First-principles data

- HfZrO4 (Pc), Si on Hf's site next to a vacancy of O, polar orthorhombic phase, Hf and Zr in alternate (001) planes, charge +1, spin 1/2, on the O site with 2 Hf and 2 Zr at a mean 2.19 Å, about C1 symmetry, nucleus: Hf with 6 O at 2.02 to 2.28 Å, with the most spin: PBEsol on HSE06 geometries (remark: this charge is never the stable one) net unpaired spin inside the atomic Voronoi polyhedron 0.260 electrons
- 4H-SiC, Mg dopant on a Si site next to an O dopant on a C site, 4H polytype, charge +1, spin 1/2, on the hexagonal site of C and the quasi-cubic site of Si, about C1 symmetry, nucleus: Si with 4 C at 1.85 to 1.89 Å, 1.85 Å from the atom with the most spin, the lower in isotropic coupling's size of 2 such: DFT-HSE06 net unpaired spin inside the atomic Voronoi polyhedron -0.001 electrons, s-orbital spin population in the atom's PAW sphere -0.003 electrons, Np↑ − Np↓ in the atom's PAW sphere -0.007 electrons, Nd↑ − Nd↓ in the atom's PAW sphere 0.009 electrons
- beta-Si3N4, Ir dopant on a Si site, charge -2, spin 1/2, about C1 symmetry, nucleus: Si with 4 N at 1.66 to 1.78 Å, 2.78 Å from the atom with the most spin: PBEsol on HSE06 geometries (remark: the ground state is unsure) net unpaired spin inside the atomic Voronoi polyhedron 0.035 electrons
- α-Al2O3 (R-3c), C on O's site next to Mg on Al's site, charge 0, spin 1/2, about C1 symmetry, nucleus: Al with 5 O at 1.79 to 2.06 Å and 1 C at 2.00 Å, 2.0 Å from the atom with the most spin: PBEsol on HSE06 geometries net unpaired spin inside the atomic Voronoi polyhedron 0.025 electrons
- rutile SnO2 (P42/mnm), Ga on Sn's site next to interstitial H, charge +1, spin 1/2, about C1 symmetry, nucleus: Sn with 6 O at 2.06 to 2.08 Å, 4.67 Å from the atom with the most spin: DFT-HSE06 net unpaired spin inside the atomic Voronoi polyhedron -0.001 electrons
- zinc-blende GaP (F-43m), Si dopant on a Ga site next to a P vacancy, charge +1, spin 1/2, about Cs symmetry, nucleus: P with 4 Ga at 2.35 to 2.38 Å, 5.89 Å from the atom with the most spin, mean of 2 alike: DD-PBE0 on HSE06 geometries (remark: this charge is never the stable one) net unpaired spin inside the atomic Voronoi polyhedron 0.042 electrons
- antiferrodistortive SrTiO3, Os dopant on a Ti site, charge 0, spin 1, about C1 symmetry, nucleus: Os with 6 O at 1.93 to 2.00 Å, part of the defect and with the most spin: PBEsol on HSE06 geometries (remark: some of the distortion may be the host's own) net unpaired spin inside the atomic Voronoi polyhedron 1.142 electrons
- zinc-blende SiGe, Mn in an interstitial position, an ordered alloy, charge +2, spin 5/2, about Td symmetry, nucleus: Si with 4 Ge at 2.40 Å, 6.07 Å from the atom with the most spin, mean of 12 alike: DD-PBE0 on HSE06 geometries net unpaired spin inside the atomic Voronoi polyhedron 0.007 electrons
- diamond cubic Si (Fd-3m), substitutional S next to substitutional Sb, charge 0, spin 1/2, about C3v symmetry, nucleus: Si with 4 Si at 2.35 to 2.37 Å, 3.75 Å from the atom with the most spin, mean of 6 alike: DFT-HSE06 (remark: the cell is far too small for this state) net unpaired spin inside the atomic Voronoi polyhedron 0.013 electrons, s-orbital spin population in the atom's PAW sphere 0.002 electrons, Np↑ − Np↓ in the atom's PAW sphere 0.001 electrons, Nd↑ − Nd↓ in the atom's PAW sphere 0.001 electrons
- monoclinic HfO2, Al dopant on a Hf site next to a Sc dopant on a Hf site, charge -1, spin 1/2, about C1 symmetry, nucleus: Hf with 7 O at 2.07 to 2.22 Å, 3.14 Å from the atom with the most spin: DFT-HSE06 (remark: this charge is never the stable one) net unpaired spin inside the atomic Voronoi polyhedron -0.004 electrons, Nd↑ − Nd↓ in the atom's PAW sphere -0.004 electrons
- zinc-blende GaAs, Ga on the As site next to an As vacancy, charge 0, spin 1/2, about C1 symmetry, nucleus: Ga with 3 As at 2.47 to 2.50 Å and 1 Ga at 2.58 Å, 2.58 Å from the atom with the most spin: r2SCAN on HSE06 geometries net unpaired spin inside the atomic Voronoi polyhedron 0.123 electrons
- beta-Ga2O3, Be dopant on a Ga site next to a Fe dopant on a Ga site, charge -1, spin 5/2, on the Ga site with 4 O at a mean 1.84 Å and the Ga site with 6 O at a mean 2.00 Å, about C1 symmetry, nucleus: Fe with 6 O at 1.91 to 2.26 Å, part of the defect and with the most spin: r2SCAN on HSE06 geometries net unpaired spin inside the atomic Voronoi polyhedron 4.177 electrons
- rutile (TiO2), F dopant on an O site next to a F dopant on an O site, charge 0, spin 1, about C2 symmetry, nucleus: Ti with 6 O at 1.87 to 2.03 Å, 2.87 Å from the atom with the most spin, mean of 2 alike: DFT-HSE06 net unpaired spin inside the atomic Voronoi polyhedron 0.071 electrons, s-orbital spin population in the atom's PAW sphere 0.001 electrons, Nd↑ − Nd↓ in the atom's PAW sphere 0.071 electrons
- alpha-quartz SiO2 (P3221), Bi on Si's site, charge 0, spin 1/2, about C1 symmetry, nucleus: Bi with 4 O at 2.02 to 2.11 Å, part of the defect, 2.11 Å from the atom with the most spin: DD-PBE0 on HSE06 geometries net unpaired spin inside the atomic Voronoi polyhedron 0.230 electrons
- rutile GeO2, Ag dopant on a Ge site, charge -1, spin 1, about D2h symmetry, nucleus: Ag with 6 O at 2.04 to 2.06 Å, part of the defect and with the most spin: r2SCAN on HSE06 geometries net unpaired spin inside the atomic Voronoi polyhedron 0.896 electrons
- zircon-type HfSiO4, Si on the Hf site next to a Ti dopant on a Hf site, charge -1, spin 1/2, about Cs symmetry, nucleus: Si with 5 O at 1.69 to 1.94 Å and 1 Si at 2.55 Å, part of the defect, 3.31 Å from the atom with the most spin: DD-PBE0 on HSE06 geometries net unpaired spin inside the atomic Voronoi polyhedron 0.002 electrons
- hexagonal La2O3, Al dopant on a La site next to an Al dopant on a La site, charge +1, spin 1/2, about C1 symmetry, nucleus: La with 7 O at 2.35 to 2.81 Å, 2.81 Å from the atom with the most spin, mean of 2 alike: PBEsol on HSE06 geometries net unpaired spin inside the atomic Voronoi polyhedron -0.005 electrons
- ZrSiO4 (I41/amd), P on Si's site next to P on Si's site, charge +1, spin 1/2, about Cs symmetry, nucleus: Zr with 8 O at 2.18 to 2.37 Å, with the most spin: DFT-HSE06 (remark: this charge is never the stable one) net unpaired spin inside the atomic Voronoi polyhedron 0.725 electrons, s-orbital spin population in the atom's PAW sphere 0.065 electrons, Np↑ − Np↓ in the atom's PAW sphere -0.003 electrons, Nd↑ − Nd↓ in the atom's PAW sphere 0.578 electrons
- m-ZrO2, Cl dopant on an O site next to the O self-interstitial, charge -2, spin 1/2, on the O site with 3 Zr at a mean 2.09 Å, about C1 symmetry, nucleus: Zr with 7 O at 2.05 to 2.21 Å, 3.38 Å from the atom with the most spin: PBEsol on HSE06 geometries net unpaired spin inside the atomic Voronoi polyhedron 0.028 electrons
- ZB InP, N dopant on a P site next to an In vacancy, charge -2, spin 1/2, about Cs symmetry, nucleus: P with 3 In at 2.55 to 2.56 Å, with the most spin: DD-PBE0 on HSE06 geometries net unpaired spin inside the atomic Voronoi polyhedron 0.698 electrons
- cubic diamond (C), substitutional Os, charge +1, spin 1/2, about D2d symmetry, nucleus: C with 4 C at 1.52 to 1.56 Å, 2.58 Å from the atom with the most spin, mean of 4 alike: r2SCAN on HSE06 geometries (remark: another electronic state than HSE06's) net unpaired spin inside the atomic Voronoi polyhedron 0.001 electrons
- Si2N2O (Cmc21), B on Si's site next to O on N's site, charge -1, spin 1/2, about C1 symmetry, nucleus: Si with 1 O at 1.64 Å, 3 N at 1.71 to 1.78 Å and 1 B at 2.27 Å, 2.27 Å from the atom with the most spin: DFT-HSE06 (remark: this charge is never the stable one) net unpaired spin inside the atomic Voronoi polyhedron 0.113 electrons, s-orbital spin population in the atom's PAW sphere 0.001 electrons, Np↑ − Np↓ in the atom's PAW sphere 0.027 electrons, Nd↑ − Nd↓ in the atom's PAW sphere 0.027 electrons
- diamond-cubic Ge, vanadium in an interstitial position, at the measured lattice, charge +1, spin 2, about Td symmetry, nucleus: Ge with 4 Ge at 2.43 to 2.51 Å and 1 V at 2.57 Å, 2.57 Å from the atom with the most spin, mean of 4 alike: PBEsol on HSE06 geometries (remark: not a gapped ground state in this method) net unpaired spin inside the atomic Voronoi polyhedron 0.048 electrons
- MgO (Fm-3m), Ti dopant on a Mg site next to an O vacancy, charge 0, spin 1, about C4v symmetry, nucleus: Ti with 5 O at 2.14 to 2.27 Å, part of the defect and with the most spin: DFT-HSE06 net unpaired spin inside the atomic Voronoi polyhedron 1.657 electrons, s-orbital spin population in the atom's PAW sphere 0.015 electrons, Np↑ − Np↓ in the atom's PAW sphere 0.018 electrons, Nd↑ − Nd↓ in the atom's PAW sphere 1.483 electrons
- C-type Y2O3, Co dopant on an Y site, charge -2, spin 1, on the Y site with 6 O at a mean 2.28 Å, about C1 symmetry, nucleus: Y with 6 O at 2.21 to 2.36 Å, 3.26 Å from the atom with the most spin: DD-PBE0 on HSE06 geometries net unpaired spin inside the atomic Voronoi polyhedron -0.037 electrons
- bixbyite In2O3 (Ia-3), P on O's site, charge +2, spin 1/2, about C1 symmetry, nucleus: P with 1 O at 1.61 Å and 3 In at 2.36 to 2.74 Å, part of the defect and with the most spin: PBEsol on HSE06 geometries (remark: this charge is never the stable one) net unpaired spin inside the atomic Voronoi polyhedron 0.529 electrons
- wurtzite ZnO (P6_3mc), Ag dopant on a Zn site next to an O vacancy, charge 0, spin 1/2, about Cs symmetry, nucleus: Ag with 3 O at 2.33 to 2.34 Å, part of the defect and with the most spin: DFT-HSE06 (remark: this charge is never the stable one) net unpaired spin inside the atomic Voronoi polyhedron 0.192 electrons, s-orbital spin population in the atom's PAW sphere 0.035 electrons, Np↑ − Np↓ in the atom's PAW sphere 0.017 electrons, Nd↑ − Nd↓ in the atom's PAW sphere -0.026 electrons